Computed values

r²SCAN predicts that interstitial O in non-crystalline In-Zn oxide of metal ratio In:Zn = 1:3 (at a site where it rests at charge 0 as a peroxide ion, with O bonded to Zn at 2.12 Å, In at 2.16 Å, and O bonded to Zn at 1.99 Å, Zn at 2.04 Å, Zn at 2.13 Å) (remark: a learned potential made the glass; not checked against measurements, and a related check on crystals missed; one site in one model) has a transition level above valence band (0/-2) of 0.42 eV. HISS predicts that interstitial Ti in monoclinic HfO2 in P21/c (net spin 1 μB at charge +3 and 0 μB at charge +2) (remark: the spin is unsure; a lower electronic state was found; this method missed its lab check) has a transition level above valence band (+3/+2) of 3.79 eV and a transition level below conduction band (+3/+2) of 2.79 eV. G0W0 from r2SCAN + r2SCAN+rVV10 relaxation energies gives silicon substituting for selenium (Si(Se)) in 2H-WSe2 (remark: a charge may not be stable; not converged with the cell's size; not checked against measurements) a transition level above valence band (-1/-2) of 1.37 eV. HSE06 predicts that silicon substituting for nitrogen (Si(N)) in anosovite-type Ta3N5 (8f site, 4-fold Ta coordination, ⟨d⟩ = 2.12 Å) (remark: a lower state may be missing; a charge may not be stable; not checked against measurements) has a transition level above valence band (+1/-1) of 2.17 eV and a transition level below conduction band (+1/-1) of 0.10 eV.